First-principles data

## cubic RuAl (ruthenium aluminide) (space group Pm-3m), Mg impurity, element-rich limits at μi = μi(pure element) or where a vacancy formation energy reaches zero, other compounds neglected
r2SCAN results
remark: this method missed its lab check; this route is in doubt
Q (V_Ru mechanism, equilibrium, Ru-rich, from the most stable site): 4.03 eV
activation energy for Al-vacancy-mediated diffusion at equilibrium under Ru-rich conditions, referenced to the most stable site: 5.61 eV
activation energy for Ru-vacancy-mediated diffusion at equilibrium under Al-rich conditions, referenced to the most stable site: 2.40 eV
Q (V_Al mechanism, equilibrium, Al-rich, from the most stable site): 9.67 eV